Calculated properties

Task: estimate the DFT (r2SCAN) result for GeV₅C₅Sn [Pmm2, #25].
Answer: formation energy from the elements 0.25 eV per atom

Task: estimate the hybrid DFT (HSE06) result for Zn₃Cd₃Se₅Te [P3m1, #156] (+0.8% (0001) biaxial strain).
Answer: me* 0.12 m_e

Q: What does DFT-PBEsol give for cubic perovskite strontium metasilicate?
A: The me* is 0.33 m_e.

Task: estimate the DFT (LDA) result for TaRuPb₂O₆ [P4/mmm, #123] (remark: doubtful: the smearing may have much effect on the result).
Answer: N(E) within ~0.2 eV of EF 0.460 states/eV per atom and largest single-site spin moment (m_max) 0.001 μ_B

Q: What does EAM (force field) give for Cu₃Pd₂Co₂ [Imm2, #44]?
A: The Hill shear modulus is 42.45 GPa, the Young's modulus (Voigt–Reuss–Hill average) is 115.8 GPa, the Poisson's ratio (Voigt–Reuss–Hill average) is 0.364, the vL (polycrystal) is 4.502 km s⁻¹, the shear sound speed (polycrystalline) is 2.084 km s⁻¹ and the elastic Debye temperature θD is 299.9 K.

Q: What does DFT-PBEsol give for Zn₂PbHgS₃Se [Cm, #8]?
A: The lowest zone-center optical phonon frequency (negative if imaginary) is 17.55 cm-1.

Q: What does MACE-MPA-0 (machine-learned potential) give for Al₄Cu₃Co [P4/mmm, #123]?
A: The average volume per atom is 12.7 Å³/atom.

Q: What does DFT (r2SCAN) give for Ba₂HgSbBi [Cmc2₁, #36] (+1.5% (001) biaxial strain) (remark: doubtful: the gap is so narrow that the bands may be crossed or inverted)?
A: The computed VBM–CBM gap is 0.11 eV.